Simulation summary

Nb2PbBaO6 (P4/mmm) by PBE → electronic DOS in a window of about ±0.2 eV centered on the Fermi energy 0.298 states/eV per atom
Si3C2Ge (P3m1), under 8 GPa by WC → electronic DOS in a window of about ±0.2 eV centered on the Fermi energy 0.240 states/eV per atom